1. Ba₃Mg₂In₇ (No. 12), neutral In vacancy (6-fold site), 36 atoms per supercell: PBEsol electronic density of states near the Fermi level (within about 0.4 eV) 0.488 states/eV per atom
2. ZnHfN₂ (No. 43): r2SCANh median optical transition energy E_med 7.276 eV
3. AgZn4In (F-43m), Cd substituting for Zn, 1 in 16: optPBE-vdW (remark: doubtful) electronic density of states near the Fermi level (within about 0.4 eV) 0.271 states/eV per atom
4. BaSrRu₂O₆(100) surface (No. 121), 11.1 Å thin film: r²SCAN E_surf 1.29 J/m^2
5. CaMgAgGa(110) surface (No. 216), 4.9 Å thin film: vdW-DF3-opt2 WF 3.34 eV
6. Ta₃W (No. 123): EAM (force field) volume 17.3 A^3/atom
7. δ-AuSn, Li on the Au site, 1 of 16 replaced: PBEsol (remark: doubtful) electronic density of states near the Fermi level (within about 0.4 eV) 0.323 states/eV per atom
8. FeCo2PdB4 (P-1): PBEsol electronic density of states near the Fermi level (within about 0.4 eV) 0.446 states/eV per atom, E_mix (ref. CoPdB₂ and FeCoB₂, both P21/c) -3.893 meV/atom
9. NiVO₄(110) surface (No. 12), 10.5 Å thin film: PBEsol ⟨d_NN⟩ 1.762 Å, vertical distance between the film's topmost and bottommost nuclei 9.509 Å, shortest interatomic distance d_min 1.647 Å
10. GaGe₂Sb(110) surface (No. 122), 4.2 Å thin film: r²SCAN E_surf 0.74 J/m^2
11. Ba₂CaS₃(100) surface (No. 71), 8.6 Å thin film: HSE06 E_surf 0.71 J/m^2
12. NiCuAl₂(112̄0) surface (No. 160), 5.5 Å thin film: r²SCAN computed electronic band gap 0.00 eV
13. HfPo(101̄0) surface (No. 194), 12.8 Å thin film: PBEsol (remark: doubtful: the cells may differ in a second way, such as a distortion that only some of them made, so their differences needn't come from the stated change) WF 3.67 eV
14. NaVF₄ (No. 14): r²SCAN net magnetic moment μ 0.33 Bohr magnetons per atom
15. CoNiCuAl₃ (No. 99): r²SCAN computed electronic band gap 0.00 eV
16. Ba₂NiAuAs₂ (No. 187): PBEsol electronic density of states near the Fermi level (within about 0.4 eV) 0.540 states/eV per atom